## CdPdF6 in R-3
r2SCAN meta-GGA results
theoretical VBM–CBM gap: 2.37 eV

## RbBiO2 in C2/c
HSE06 hybrid DFT results
theoretical VBM–CBM gap: 2.96 eV

## Na8V15O27 in Cm
r2SCAN+U results
E_form: -2.37 eV atom⁻¹

## Ti3OS in Cmcm
DFT (PBE) results
mass density: 5.08 g/cm³
energy above the convex hull of competing phases: 56 meV/atom
cohesive energy of the solid: 6.03 eV atom⁻¹
D(EF): 0.71 per eV per atom